YHfZr2N4 in R3m, neutral N vacancy by r2SCAN meta-GGA -> change in total supercell magnetisation on introducing a vacancy 0.00 μB
Au by r²SCAN+rVV10 -> bulk modulus B0 167 GPa; vs measured: bulk modulus = 166 GPa (approximate)